Task: estimate the PBEsol+D3(BJ) result for Br₄HgPbTl₂ [C2/m] (remark: doubtful: it includes the strain energy of another functional's geometry).
Answer: E_form -0.83 eV per atom

Q: What does PET-OMat-S (machine-learned potential) give for As₅GeTa₃ [C2]?
A: The E_form is -0.13 eV per atom.

Task: estimate the HSE result for LaAgMg4In [P4/mmm].
Answer: E_form -0.25 eV per atom

Task: estimate the vdW-DF-C09 result for As₂Li₂NaY [P3̄m1].
Answer: E_form -0.98 eV per atom